Compound & System & Functional & Remark & Result \\
\hline
amorphous SiO$_{2}$ with 4.1 OH/nm² & reaction O-[C4H12NSi]* + Ta(NMe2)5 → O-Ta(NMe2)4* + [C4H12NSi]NMe2 (Ta(NMe2)5 = pentakis(dimethylamido)tantalum) at a full inhibitor layer of bis(dimethylamino)dimethylsilane (bound by SiMe2(NMe2)2 + H* → SiC4H12N* + C2H7N; 2.1 per nm²), less one molecule per cell,, 1.45 nm² cell, gas at 10 Pa & transition-state theory on optB88-vdW//r²SCAN+rVV10 & not checked against measurements; from a constrained structure, not a true saddle; one patch of a glass that a learned potential made; the reference layer relaxed to a lower form; the slab has a lower form; with estimated vibrations & log10(net TOF / s⁻¹) at 150 °C, without competing reactions -10.3; log10(net TOF / s⁻¹) at 250 °C, without competing reactions -8.6; log10(net TOF / s⁻¹) at 350 °C, without competing reactions -7.5 \\
amorphous HfO$_{2}$ with 6.7 OH/nm² & reaction O-[C6H11]* + Ru(EtCp)2 → O-Ru(EtCp)* + [C6H11]EtCp (Ru(EtCp)2 = bis(ethylcyclopentadienyl)ruthenium) at a full inhibitor layer of 3-hexyne (bound by hexyne + H* → C6H11*; 2.5 per nm²), less one molecule per cell,, 1.19 nm² cell, gas at 10 Pa & transition-state theory on r²SCAN+rVV10 & not checked against measurements; crowded by its periodic images; one patch of a glass that a learned potential made; with estimated vibrations & log10(net TOF / s⁻¹) at 150 °C, without competing reactions -31.5; log10(net TOF / s⁻¹) at 250 °C, without competing reactions -25.8; log10(net TOF / s⁻¹) at 350 °C, without competing reactions -22.0 \\
bare TiN(100) & reaction RuO4 → RuO3* + O* at a full inhibitor layer of ethanethiol (bound by EtSH → C2H5S* + ½ H2; 5.0 per nm²), less one molecule per cell,, 1.78 nm² cell, gas at 10 Pa & transition-state theory on rev-vdW-DF2//r²SCAN+rVV10 & not checked against measurements; its electronic state is in doubt; other bonds change too; the inhibitors move aside, over an unknown barrier; the product can fall back, so it assumes a further step that takes 1 s; with estimated vibrations & log10(net TOF / s⁻¹) at 150 °C, without competing reactions -11.7; log10(net TOF / s⁻¹) at 250 °C, without competing reactions -9.3; log10(net TOF / s⁻¹) at 350 °C, without competing reactions -7.6 \\
amorphous TiO$_{2}$ with 4.1 OH/nm² & reaction O-H* + HfCl4 → O-HfCl3* + HCl at a full inhibitor layer of 3-hexyne (bound by hexyne + H* → C6H11*; 2.7 per nm²), less one molecule per cell,, 1.46 nm² cell, gas at 10 Pa & transition-state theory on optB88-vdW//r²SCAN+rVV10 & not checked against measurements; an unconfirmed saddle; one patch of a glass that a learned potential made; the separated products may be too high; with estimated vibrations & log10(net TOF / s⁻¹) at 150 °C, without competing reactions -1.2; log10(net TOF / s⁻¹) at 250 °C, without competing reactions 1.9; log10(net TOF / s⁻¹) at 350 °C, without competing reactions 3.7 \\
amorphous Si$_{3}$N$_{4}$ film surface with NH$_{2}$ and NH site densities of 4.3 and 4.3 nm⁻², respectively & reaction [C8H17O3P]H* + MoCl5 → [C8H17O3P]MoCl4* + HCl at a full inhibitor layer of octylphosphonic acid (bound by OctPO3H2 + NH2* → PC8H18O3* + NH3; 4.3 per nm²), 1.16 nm² cell, gas at 10 Pa & transition-state theory on r²SCAN+rVV10 & not checked against measurements; a chelated product may be lower; from a constrained structure, not a true saddle; its edge-sharing tetrahedra may be unusually reactive; one patch of a glass that a learned potential made; the products lie above the transition state; the slab has a lower form; with estimated vibrations & log10(net TOF / s⁻¹) at 250 °C, without competing reactions -18.1; log10(net TOF / s⁻¹) at 400 °C, without competing reactions -14.5; log10(net TOF / s⁻¹) at 550 °C, without competing reactions -12.2 \\
clean copper (111) surface & reaction Hf(NO3)4 → HfN4O12* (with its ring open) at a full inhibitor layer of butanethiol (bound by BuSH → C4H9S* + ½ H2; 6.1 per nm²), less one molecule per cell,, 1.48 nm² cell, gas at 10 Pa & transition-state theory on optB88-vdW//r²SCAN+rVV10 & not checked against measurements; from a constrained structure, not a true saddle; the adsorbed precursor is ionized, so this holds only at about one per cell; the inhibitors move aside, over an unknown barrier; the top may be a constrained point on the way into the layer; with estimated vibrations & log10(net TOF / s⁻¹) at 150 °C, without competing reactions -13.8; log10(net TOF / s⁻¹) at 250 °C, without competing reactions -11.1; log10(net TOF / s⁻¹) at 350 °C, without competing reactions -9.4 \\
clean ruthenium (0001) surface & reaction Ru(chd)(CO)3 → Ru(chd)(CO)2* + CO* (Ru(chd)(CO)3 = tricarbonyl(1,3-cyclohexadiene)ruthenium), 1.01 nm² cell, gas at 10 Pa & transition-state theory on rev-vdW-DF2//r²SCAN+rVV10 & this method missed its lab check on sticking probabilities & log10(net TOF / s⁻¹) at 150 °C, without competing reactions 4.2; log10(net TOF / s⁻¹) at 250 °C, without competing reactions 4.1; log10(net TOF / s⁻¹) at 350 °C, without competing reactions 4.1; log10(net TOF / s⁻¹) at 450 °C, without competing reactions 4.1 \\
amorphous Al$_{2}$O$_{3}$ with 7.2 OH/nm² & reaction O-H* + WF6 → O-WF5* + HF at a full inhibitor layer of acetic acid (bound by AcOH + OH* → C2H3O2* + H2O; 5.4 per nm²), 1.11 nm² cell, gas at 10 Pa & transition-state theory on rev-vdW-DF2//r²SCAN+rVV10 & not checked against measurements; an unconfirmed saddle; one patch of a glass that a learned potential made; the reference layer relaxed to a lower form; the slab has a lower form; with estimated vibrations & log10(net TOF / s⁻¹) at 250 °C, without competing reactions -23.4; log10(net TOF / s⁻¹) at 400 °C, without competing reactions -18.3; log10(net TOF / s⁻¹) at 550 °C, without competing reactions -15.1 \\
clean tungsten (110) surface & reaction [C2H5S]* + HfCl4 → Cl* + [C2H5S]HfCl3* at a full inhibitor layer of diethyl sulfide (bound by Et2S → C2H5S* + C2H5*; 2.7 per nm²), 1.48 nm² cell, gas at 10 Pa & transition-state theory on optB88-vdW//r²SCAN+rVV10 & not checked against measurements; an unconfirmed saddle; the product can fall back, so it assumes a further step that takes 1 s; the separated products may be too high; with estimated vibrations & log10(net TOF / s⁻¹) at 150 °C, without competing reactions -8.6; log10(net TOF / s⁻¹) at 250 °C, without competing reactions -9.6; log10(net TOF / s⁻¹) at 350 °C, without competing reactions -10.3 \\
H-capped silicon (100)-(2×1) surface, one H on each atom of the dimers & reaction RuCpEt(CO)2 → Ru(C5H5)Et(CO)* + CO (RuCpEt(CO)2 = dicarbonyl(cyclopentadienyl)(ethyl)ruthenium), 1.18 nm² cell, gas at 10 Pa & transition-state theory on HSE06-D3(BJ)//r²SCAN+rVV10 & r2SCAN+rVV10 missed its lab check on sticking probabilities; a lower path may exist; with estimated vibrations & log10(net TOF / s⁻¹) at 150 °C, without competing reactions -22.3; log10(net TOF / s⁻¹) at 250 °C, without competing reactions -18.1; log10(net TOF / s⁻¹) at 350 °C, without competing reactions -15.2; log10(net TOF / s⁻¹) at 450 °C, without competing reactions -13.1 \\
clean molybdenum (110) surface & reaction [CH3S]* + Mo(CO)6 → [CH3S]Mo(CO)5* + CO at a full inhibitor layer of methanethiol (bound by MeSH → CH3S* + ½ H2; 7.8 per nm²), less one molecule per cell,, 1.54 nm² cell, gas at 10 Pa & transition-state theory on optB88-vdW//r²SCAN+rVV10 & not checked against measurements; an upper limit; assumes that the by-product leaves freely; from a constrained structure, not a true saddle; the final products' energy is unknown; the top may be a constrained point on the way into the layer; with estimated vibrations & log10(net TOF / s⁻¹) at 150 °C, without competing reactions -8.8; log10(net TOF / s⁻¹) at 250 °C, without competing reactions -7.9; log10(net TOF / s⁻¹) at 350 °C, without competing reactions -7.1 \\